Neutral Va_Mg in a sheet of ordered Mg₀.₅Cd₀.₅Cl₂ (24-atom cell) was studied in vdW-DF2, where its electron affinity equals 8.2 eV. Within PBEsol, the (101) surface plane of Bi₂O₂Se (space group No. 139) (3.7 Å film) is found to have an electron affinity of 3.4 eV.